{"compound": "LiGaPb2O6", "space_group": "P-31m", "method": "DFT (PBEsol)", "atomic volume [A^3/atom]": 11.8}
{"compound": "AgSn", "space_group": "P6₃/mmc, no. 194", "method": "revTPSS", "E_f [eV atom⁻¹]": 0.00}
{"compound": "C₈H₂₆Al₂N₄", "space_group": "P-1, no. 2", "system": "at p = 4.5 GPa", "method": "DSH", "theoretical electronic band gap [eV]": 6.93}
{"compound": "PbMgSe2", "space_group": "R-3m", "system": "P-1 order with 50% unlike pairs", "method": "DFT (PBEsol)", "configurational energy (C2/m ordering taken as zero) [meV per atom]": -17.86}